When the N-N pair (NO–NO) in theta-aluminum oxide (charge +1, spin 1/2, on the O site with 3 Al at a mean 1.79 Å and the O site with 3 Al at a mean 1.79 Å, about C2h symmetry, nucleus: O with 3 Al at 1.76 to 1.88 Å, 2.96 Å from the atom with the most spin, mean of 4 alike) is calculated with HSE06 (remark: this charge is never the stable one), the ¹⁷O Fermi contact term is -0.63 MHz, the uniaxial hyperfine constant b of the oxygen-17 nucleus (A∥ = a + 2b) is -1.29 MHz, the nuclear quadrupole coupling constant of ¹⁷O is 2.76 MHz, the η is 0.24, the net unpaired spin inside the atomic Voronoi polyhedron is 0.007 electrons and the net p-electron spin within the atom's projector augmented-wave sphere is 0.005 electrons.
When the Ge-Nb pair (GeZr–NbZr) in baddeleyite (zirconium dioxide) (charge -2, spin 1/2, about C1 symmetry, nucleus: O with 3 Zr at 2.12 to 2.31 Å, 1 Nb at 2.18 Å and 1 O at 2.42 Å, 2.18 Å from the atom with the most spin) is calculated with DD-PBE0 on HSE06 geometries, the ¹⁷O Fermi contact term is 0.25 MHz, the uniaxial hyperfine constant b of the oxygen-17 nucleus (A∥ = a + 2b) is -3.66 MHz, the nuclear quadrupole coupling constant of ¹⁷O is -1.30 MHz and the net unpaired spin inside the atomic Voronoi polyhedron is 0.032 electrons.
When the Zn-Li pair (Zn_Ga–Li_i) in beta-gallium(III) oxide (charge +1, spin 1/2, on the Ga site with 4 O at a mean 1.84 Å, about C1 symmetry, nucleus: O with 2 Ga at 1.90 to 2.01 Å and 1 Zn at 1.92 Å, with the most spin) is calculated with PBEsol on HSE06 geometries, the ¹⁷O Fermi contact term is -44.7 MHz, the uniaxial hyperfine constant b of the oxygen-17 nucleus (A∥ = a + 2b) is -73.7 MHz, the nuclear quadrupole coupling constant of ¹⁷O is -4.03 MHz and the net unpaired spin inside the atomic Voronoi polyhedron is 0.468 electrons.
We ran HSE06 on the Sn-Cu pair (Sn_Hf–Cu_i) in baddeleyite-type hafnia (charge +2, spin 1/2, about C1 symmetry, nucleus: O with 1 Cu at 1.91 Å, 2 Hf at 2.15 to 2.21 Å and 1 Sn at 2.17 Å, 1.91 Å from the atom with the most spin) and found that its ¹⁷O Fermi contact term is -32.4 MHz, its uniaxial hyperfine constant b of the oxygen-17 nucleus (A∥ = a + 2b) is -16.6 MHz, its net unpaired spin inside the atomic Voronoi polyhedron is 0.090 electrons, its atomic s spin population ρ_s (PAW sphere) is 0.004 electrons and its net p-electron spin within the atom's projector augmented-wave sphere is 0.077 electrons.
We ran PBEsol on HSE06 geometries on the La-Ta pair (LaZr–TaHf) in ordered Hf0.5Zr0.5O2 [Pc] (polar orthorhombic phase, Hf and Zr in alternate (001) planes, charge -1, spin 1/2, about C1 symmetry, nucleus: O with 1 Ta at 2.14 Å, 2 Zr at 2.14 to 2.29 Å and 1 Hf at 2.20 Å, 2.14 Å from the atom with the most spin) and found that its ¹⁷O Fermi contact term is 1.80 MHz, its uniaxial hyperfine constant b of the oxygen-17 nucleus (A∥ = a + 2b) is -2.74 MHz and its net unpaired spin inside the atomic Voronoi polyhedron is 0.035 electrons.
We ran HSE06 on the Al-Al pair (AlGe–AlGe) in rutile germania (charge 0, spin 1, about Cs symmetry, nucleus: O with 1 Ge at 1.97 Å and 2 Al at 1.98 to 2.02 Å, with the most spin) and found that its ¹⁷O Fermi contact term is -27.1 MHz, its uniaxial hyperfine constant b of the oxygen-17 nucleus (A∥ = a + 2b) is -63.9 MHz, its nuclear quadrupole coupling constant of ¹⁷O is -12.7 MHz, its η is 0.26, its net unpaired spin inside the atomic Voronoi polyhedron is 0.842 electrons and its atomic s spin population ρ_s (PAW sphere) is 0.013 electrons.